DFT results

r2SCAN molecular dynamics run on adsorbate-free buckled-dimer Ge(100)-p(2×2) surface, recoil ejection of Ge from the surface, kick along the outward normal to the Ge atom, which has 3 Ge-Ge bonds to the surface and is outermost, 1.28 nm² cell at 0 K (remark: not checked against measurements) finished: estimated asymptotic outward kinetic energy of Ge for an initial recoil energy of 6.674 eV = 0.32 eV, estimated asymptotic outward kinetic energy of Ge for an initial recoil energy of 6.944 eV = 0.78 eV, estimated asymptotic outward kinetic energy of Ge for an initial recoil energy of 7.516 eV = 1.56 eV